r2SCAN meta-GGA run on rhombohedral ScWN3 (No. 161) finished: formation energy = -1.10 eV per atom
HSEsol run on monoclinic Ag7NiAl7SiTe16 (No. 3) finished: formation energy = -0.39 eV per atom
r2SCANh run on monoclinic Lu12AgTa3O28 (No. 3) finished: formation energy = -3.39 eV per atom
r2SCAN meta-GGA run on trigonal CsSi27Sb3 (No. 162) finished: formation energy = 0.01 eV per atom
r2SCAN meta-GGA run on triclinic NaTi9Ta4NS25 (No. 1) finished: formation energy = -1.42 eV per atom
r2SCAN meta-GGA run on triclinic ZnSc5Nb6O24 (No. 2) finished: formation energy = -3.14 eV per atom
r2SCAN+rVV10 run on orthorhombic Ba3NiP2 (No. 62) finished: formation energy = -0.95 eV per atom
B3LYP run on trigonal CdZnO2 (No. 156) finished: formation energy = -1.35 eV per atom
r2SCAN meta-GGA run on cubic TaNi6Be (No. 225) finished: formation energy = -0.20 eV per atom
r2SCAN+rVV10 run on Mg5In2 (Ibam) finished: formation energy = -0.12 eV per atom
r2SCAN meta-GGA run on monoclinic Na2Mo3O10 (No. 15) finished: formation energy = -2.14 eV per atom
r2SCAN meta-GGA run on orthorhombic LaAg2GaS4 (No. 23) finished: formation energy = -1.09 eV per atom